First-principles data

Neutral antisite Cu on the Mo sublattice (Cu_{Mo}) (8-fold site) in CuMo₄Nb₅ in P4/mmm (40 atoms per supercell) was studied in r2SCAN+SOC, where its density of states within about 0.4 eV of the Fermi level equals 0.775 states/eV per atom. Within DFT (r2SCAN), the (110) surface of vanadium monoboride in I4₁/amd (4.2 Å thin film) is found to have a density of states within about 0.2 eV of the Fermi level of 0.588 states/eV per atom.